DFT results

When the band of the umbrella of CH3 bonded to Si (3 modes per cell) at the reacting site before the step O-SiMe3* + AlCl3 → O-AlCl2* + SiMe3Cl (earlier: SiMe3(NMe2) binds at O-H and loses NMe2 as HNMe2) on α-cristobalite SiO2(101) with 4.9 single silanols per nm² (1.6 nm² cell) is calculated with PBEsol (remark: not checked against measurements; rough, from few k-points), the infrared intensity (per cell, summed over both in-plane directions) is 100 km/mol.
We ran rev-vdW-DF2//r2SCAN+rVV10 on O<sub>3</sub> adsorbed on β-Si<sub>3</sub>N<sub>4</sub>(0001) carrying 6.0 Cl atoms and 6.0 NH groups per square nanometre (molecular adsorbate, areal density 0.67 nm⁻²) (remark: not checked against measurements; at best metastable, as a reacted form is lower in r2SCAN+rVV10) and found that its adsorption energy (negative if bound) is -0.16 eV.
We ran r2SCAN+rVV10 on a capacitor stack at 0 V (film: wurtzite Al<sub>0.86</sub>B<sub>0.14</sub>N (0001), both electrodes: N-terminated MoN (0001)) (8 cation monolayers, alloy ordered with zigzag chains of the minor cation, misfit taken up by straining the NiAs-type MoN, atomically abrupt interfaces, no domain walls) (remark: not checked against measurements; the electrode is strained by up to 6.4%; an electrode reconstructed) and found that its out-of-plane zero-field polarization of the structure in the film's middle (counted from the layered hexagonal structure) is 133.7 μC/cm² and its out-of-plane strain in the film's middle (relative to the bulk at the same in-plane lattice) is -0.2 %.
We ran optB88-vdW//rev-vdW-DF2 on the reaction Al(CH3)2Cl* → Al(CH3)Cl* + CH3* on Al-terminated Al3Ta(110) precovered with 7.2 Br per nm² (1.4 nm² cell) (remark: the same calculation in rev-vdW-DF2 missed its lab check on clean surfaces' barriers; the barrier may be far too high, as the path may not begin at the reactant's lowest pose; the surface itself rearranges; counts from the reactant's rearranged layer; the top may be too high, as its layer is in a higher form than the reactant's; may include a further rebuilding of the surface; it binds differently on the clean surface; the clean surface's value is doubtful) and found that its energy of the transition state less that on the clean surface, both relative to the gas is 1.70 eV.
We ran r2SCAN+rVV10 on a gain peak (mostly the O-H stretch of weakly hydrogen-bonded OH bonded to two Al) in the infrared difference spectrum (after less before, reacting groups only, field normal to the surface, 20 cm-1 line width) of the step O-H* + SiPh(OMe)3 → O-SiPh(OMe)2* + MeOH on OH-terminated α-Al<sub>2</sub>O<sub>3</sub>(0001) with 15.3 bridging OH nm⁻² (in-plane cell area of 1.4 nm²) (remark: such values missed their lab check in r2SCAN+rVV10; the product may have lower forms) and found that its harmonic wavenumber is 3792 cm-1.
We ran LAK on r2SCAN geometries on an O atom (bonded to 4 In at 2.15 to 2.26 Å) in amorphous In-Zn oxide (In:Zn = 5:1) (defect-free, quenched sample 6) (remark: such values missed their lab check; a learned potential made the glass) and found that its quadrupole coupling C_Q of ¹⁷O is 2.23 MHz.
We ran rev-vdW-DF2 on CH<sub>3</sub>OH(ads) → CH<sub>2</sub>OH(ads) + H(ads) on Mo(321) at a Cl precoverage of 7.2 nm⁻² (in-plane cell area 1.11 nm²) (remark: not checked against measurements) and found that its reaction energy (each species adsorbed separately) is 0.06 eV.
We ran ωB97X-D3(BJ) on the vapor-phase conversion of Pt(CH<sub>2</sub>CHCH<sub>2</sub>)<sub>2</sub> into PtH(CH<sub>2</sub>CHCH<sub>2</sub>)<sub>2</sub>(SiH<sub>3</sub>) via SiH<sub>4</sub> oxidative addition and found that its Hirshfeld charge on the Pt in the first reactant is 0.27 e, its Si-H distance (reacting bond in the second reactant) is 1.48 Å, its Si-H Mayer bond order (reacting bond in the second reactant) is 0.96 and its Hirshfeld charge on the Si in the second reactant is 0.29 e.
We ran r2SCAN+rVV10//rev-vdW-DF2 on the reaction Hf(CH3O)(MeCp)2(NH)* + H* → Hf(MeCp)2(NH)* + CH3OH* on Hf/N-terminated HfN(100) (remark: this method puts whole depositions too far uphill; an adsorbate's ring lies on the surface, and has nearly left its metal) and found that its reaction energy (each species adsorbed separately) is 1.36 eV.
We ran r2SCAN+rVV10 on a surface Ru atom (bonded to O and 9 Ru, and to O of the adsorbate; 1.1 Å below the adsorbate-free surface's top heavy atom) beside intact adsorbed (3-aminopropyl)triethoxysilane on Ru(0001), with a quarter layer of O in hcp hollows (2×2) (coverage 0.57 per nm²) and found that its bond length Ru-O is 2.03 Å, its shortest bond length Ru-Ru is 2.54 Å, its longest bond length Ru-Ru is 2.91 Å and its bond length Ru-O (to the adsorbate) is 2.51 Å.
When a gain peak (mostly the antisymmetric C-H stretch of CH3 bonded to N) in the infrared difference spectrum (after less before, reacting groups only, field normal to the surface, 20 cm-1 line width) of the step Ge-H* + Hf(NEtMe)4 → Ge-NEtMe* + HfH(NEtMe)3 on 2×1-reconstructed (100) face of germanium with one hydrogen atom chemisorbed on every dimer atom (in-plane cell area of 1.3 nm²) is calculated with r2SCAN+rVV10 (remark: not checked against measurements; the product may have lower forms), the infrared intensity gained (per cell, as that of one line of the same height) is 4.6 km/mol.
When the reaction Ti(CH3CH(CH3)O)4* → Ti(CH3CH(CH3)O)3(CH3C(CH3)O)* + H* on Si-terminated C54-TiSi2(111) is calculated with optB88-vdW//rev-vdW-DF2 (remark: this method puts whole depositions too far uphill), the reaction energy (each species adsorbed separately) is 0.69 eV.